PET-OMat-S (machine-learned potential) run on CuMg (Pm-3m), +1.5% shear strain between [001] and [110] finished: lowest q = 0 optical phonon frequency ν_opt (minus sign if imaginary) = 228.3 cm^-1
GGA-PBEsol run on AlGaP2 (#156) finished: lowest q = 0 optical phonon frequency ν_opt (minus sign if imaginary) = 86.80 cm^-1, average high-frequency dielectric constant = 9.444, n_avg (long-wavelength limit, mean over directions) = 3.073
optB88-vdW run on ScGaO3 (Pm-3m) finished: lowest q = 0 optical phonon frequency ν_opt (minus sign if imaginary) = -285.3 cm^-1
GGA-PBE run on boron nitride, sheet, +2.4% uniaxial strain along the shortest lattice vector, other dimensions fixed finished: lowest q = 0 optical phonon frequency ν_opt (minus sign if imaginary) = 807.3 cm^-1
MACE-MPA-0 (machine-learned potential) run on ZrNbN2 (P4/mmm) finished: lowest q = 0 optical phonon frequency ν_opt (minus sign if imaginary) = -27.24 cm^-1
rev-vdW-DF2 run on cadmium(II) oxide (#129) finished: lowest q = 0 optical phonon frequency ν_opt (minus sign if imaginary) = -220.6 cm^-1
rigid-ion Morse (force field) run on Mg3ZnO4 (R-3m), +1% uniaxial strain along [11-20], other dimensions held finished: lowest q = 0 optical phonon frequency ν_opt (minus sign if imaginary) = 126.8 cm^-1
PET-OMat-S (machine-learned potential) run on LiBSe2 (#8) finished: lowest q = 0 optical phonon frequency ν_opt (minus sign if imaginary) = 32.91 cm^-1
DFT-LDA run on AlGa2NAs2 (#156) finished: lowest q = 0 optical phonon frequency ν_opt (minus sign if imaginary) = 53.08 cm^-1
MACE-MPA-0 (machine-learned potential) run on Ni8CAs (#123) finished: lowest q = 0 optical phonon frequency ν_opt (minus sign if imaginary) = -230.7 cm^-1
MACE-MPA-0 (machine-learned potential) run on cadmium(II) iodide, sheet, biaxial strain ε_∥ = +4% finished: lowest q = 0 optical phonon frequency ν_opt (minus sign if imaginary) = 41.30 cm^-1
PET-OMat-S (machine-learned potential) run on InFeGdO4 (#107) finished: lowest q = 0 optical phonon frequency ν_opt (minus sign if imaginary) = -46.29 cm^-1
MACE-MPA-0 (machine-learned potential) run on Sc3GdO6 (#8) finished: lowest q = 0 optical phonon frequency ν_opt (minus sign if imaginary) = 69.81 cm^-1
GGA-PBEsol run on double perovskite NbScBa2O6 finished: lowest q = 0 optical phonon frequency ν_opt (minus sign if imaginary) = 85.48 cm^-1, average high-frequency dielectric constant = 5.252, n_avg (long-wavelength limit, mean over directions) = 2.292, birefringence (n_e − n_o) = 0.000
SevenNet-0 (machine-learned potential) run on AuBO2 (#156) finished: lowest q = 0 optical phonon frequency ν_opt (minus sign if imaginary) = -47.78 cm^-1
GGA-PBEsol run on SnSiO4 (#65), +1% biaxial (001) strain at constant perpendicular cell length finished: lowest q = 0 optical phonon frequency ν_opt (minus sign if imaginary) = 146.1 cm^-1, average high-frequency dielectric constant = 4.157
MACE-MPA-0 (machine-learned potential) run on Ge3ZrHf2O9 (#123) finished: lowest q = 0 optical phonon frequency ν_opt (minus sign if imaginary) = -242.6 cm^-1
PET-OMat-S (machine-learned potential) run on B2 nickel monoaluminide, under biaxial strain of +1.6% in the (111) plane finished: lowest q = 0 optical phonon frequency ν_opt (minus sign if imaginary) = 268.2 cm^-1
PET-OMAD-S+D3(BJ) (machine-learned potential) run on SnGeS2Se2 (#6), +2.4% strain along the [001] axis, no transverse cell relaxation finished: lowest q = 0 optical phonon frequency ν_opt (minus sign if imaginary) = 76.71 cm^-1
GGA-PBE run on InAlSb2 (R3m), -3% uniaxial strain along [0001], other dimensions held finished: lowest q = 0 optical phonon frequency ν_opt (minus sign if imaginary) = 37.28 cm^-1
GGA-PBEsol run on α-cristobalite SiO2 (P41212) finished: lowest q = 0 optical phonon frequency ν_opt (minus sign if imaginary) = 37.10 cm^-1
GGA-PBE run on CuAu-ordered InGaP2 (P-4m2) finished: lowest q = 0 optical phonon frequency ν_opt (minus sign if imaginary) = 80.64 cm^-1
PET-OMat-S (machine-learned potential) run on InZr3Hf2 (#187) finished: lowest q = 0 optical phonon frequency ν_opt (minus sign if imaginary) = 40.43 cm^-1
GGA-PBEsol run on GaZnPS (#160) finished: lowest q = 0 optical phonon frequency ν_opt (minus sign if imaginary) = 70.13 cm^-1